First-principles data

Calculations on a surface Cu atom (bonded to 9 Cu, and to Cl of the adsorbate; 0.1 Å above the adsorbate-free surface's top heavy atom) beside intact adsorbed SiMe3Cl on adsorbate-free Cu(111) (adsorption density 1.14 nm⁻²) with r2SCAN+rVV10 yield a d_min(Cu–Cu) of 2.53 angstrom, a longest Cu-Cu bond distance of 2.54 angstrom and a substrate–adsorbate bond distance d(Cu–Cl) of 2.64 angstrom.